1. monoclinic USbS4 in C2/m, monoclinic: r2SCAN+rVV10 S 3p orbital occupancy per atom 4.4, normalized first moment of the occupied S 3p projected density of states about the VBM -2.40 eV
2. tetragonal Pd-Au-Al compound Pd2AuAl2 in P4/mbm, tetragonal: r²SCAN Pd 4d orbital occupancy per atom 9.4, band center ε_4d − EF of occupied Pd states -3.97 eV, Au 5d orbital occupancy per atom 9.7, band center ε_5d − EF of occupied Au states -4.57 eV, Al 3p orbital occupancy per atom 2.2, band center ε_3p − EF of occupied Al states -4.00 eV